Computed values

At the MACE-MPA-0 (machine-learned potential) level, Cu6PdPt [P4/mmm] shows a bulk modulus K of 147 GPa. According to PBEsol, BiCo4Mn4Sb3 [P-43m] has a bulk modulus K of 133 GPa. At the PBEsol level, NbSrSbO6 [Cm] shows a bulk modulus K of 88 GPa. At the PBEsol level, CoFeCrGe [F-43m] (remark: doubtful) shows a bulk modulus K of 207 GPa. According to PET-OMAD-S (machine-learned potential), Ga5NP3As [Imm2] has a bulk modulus K of 87 GPa. According to PET-MAD-S 1.6 (machine-learned potential), SrNa4P2 [R-3m] has a bulk modulus K of 33 GPa. According to PBEsol, Zn2Ca2SiGe [C2/m] has a bulk modulus K of 57 GPa. According to PBEsol, Ni2Ca3O5 [Immm] (remark: doubtful) has a bulk modulus K of 136 GPa. At the MACE-MPA-0 (machine-learned potential) level, TiCu3 [Fm-3m] shows a bulk modulus K of 143 GPa. According to MACE-MPA-0 (machine-learned potential), LuY2Mg3 [P4/mmm] has a bulk modulus K of 44 GPa. According to PBEsol, ZnCaSiTe4 [I-4] has a bulk modulus K of 18 GPa. At the LDA level, CoLaH6 [R-3m] shows a bulk modulus K of 82 GPa. At the PET-OMat-S (machine-learned potential) level, RuPd2NiGe2 [P-4m2] shows a bulk modulus K of 156 GPa. According to PET-OMAD-S (machine-learned potential), B2 RhSc [Pm-3m] has a bulk modulus K of 139 GPa. According to PBEsol, PdNb [P4/mmm] has a bulk modulus K of 217 GPa. At the PET-OMat-S (machine-learned potential) level, BeCd4SeTe4 [Imm2] shows a bulk modulus K of 40 GPa. According to HSE06, Al6InMgBa2 [C222] has a bulk modulus K of 49 GPa. At the PBEsol level, BaThRbCsS4 [P2/m] shows a bulk modulus K of 37 GPa. According to PET-MAD-S 1.6 (machine-learned potential), Al2Au2MgBa [P-3m1] has a bulk modulus K of 66 GPa. At the PBEsol level, LaYV2O8 [I-4m2] shows a bulk modulus K of 125 GPa. At the HSE06 level, Cu4SiP [R-3m] shows a bulk modulus K of 115 GPa. According to MACE-MPA-0 (machine-learned potential), BaCaAg2Sn2 [Imm2] has a bulk modulus K of 36 GPa. At the HSE06 level, Ga5IrTa [P4/mmm] shows a bulk modulus K of 142 GPa. According to PBEsol, Mo5Sc [C2/m] has a bulk modulus K of 217 GPa.